First-principles data

formula & symmetry & theory & average electron effective mass [m₀] \\
\hline
K2GaCl4F & P4/mmm & r2SCAN+rVV10 & 0.57 \\
Cs2S2 & #92 & r2SCAN+rVV10 & 2.20 \\